Calculated properties

We ran r²SCAN-D4//rev-vdW-DF2 on the sublimation 1/2 Al2(C7H17N2O)2(Me)4(s) → AlC9H23N2O(g) (C7H17N2O has SMILES CN(C)CC([O-])CN(C)C) (molecular crystal, space group P-1, 1 formula unit per primitive cell, hypothetical, built from the In analogue's crystal structure with In swapped out, one ordered configuration of a disordered crystal) (remark: the same calculation in rev-vdW-DF2 missed its lab check on differences between like compounds) and found that its sublimation enthalpy at 298 K is 121.8 kJ/mol. When solid Sn(C7H11N2)2 (C7H11N2 has SMILES CN(C)Cc1ccc[n-]1) (P21/c phase, molecular solid, 4 formula units in each primitive cell) is calculated with rev-vdW-DF2 (remark: this method missed its lab check on differences between like compounds; this functional's sublimation energies depend on the pseudopotentials), the sublimation enthalpy at 298 K is 123.9 kJ/mol. We ran rev-vdW-DF2 on the sublimation Ag2(thd)2(PEt3)2(s) → Ag2(thd)2(PEt3)2(g) (molecular crystal, space group P-1, 2 formula units per primitive cell) (remark: this method missed its lab check on differences between like compounds; this functional's sublimation energies depend on the pseudopotentials) and found that its sublimation enthalpy at 298 K is 201.4 kJ/mol. When solid Ni(C8H16N3S2)2 (C8H16N3S2 has SMILES CCN(CC)C([S-])=NC(=S)N(C)C) (P21/c phase, molecular solid, 2 formula units in each primitive cell) is calculated with r²SCAN-D4//rev-vdW-DF2 (remark: the same calculation in rev-vdW-DF2 missed its lab check on differences between like compounds), the sublimation enthalpy at 298 K is 201.5 kJ/mol. When solid Mo(C4H7)(C5H5)(CO)2 (C4H7 has SMILES C=C([CH2-])C) (molecular solid, P21/c, 4 f.u. per primitive cell, assumed isostructural with the chromium analogue) is calculated with PBE0-D4//rev-vdW-DF2 (remark: the same calculation in rev-vdW-DF2 missed its lab check on differences between like compounds), the sublimation enthalpy at 298 K is 85.9 kJ/mol.